Simulation summary

We ran PBEsol on CrMn2Ni [P4/mmm] (remark: doubtful) and found that its bulk modulus B0 is 176 GPa.
When Ir3Zn [I4/mmm] is calculated with PBEsol, the bulk modulus B0 is 309 GPa.
When Ag2Pd2Al3 [Imm2] is calculated with PET-OMAD-S (machine-learned potential), the bulk modulus B0 is 124 GPa.
When Ti2Ru4NiAl3 [P4mm] is calculated with PET-OMat-S (machine-learned potential), the bulk modulus B0 is 189 GPa.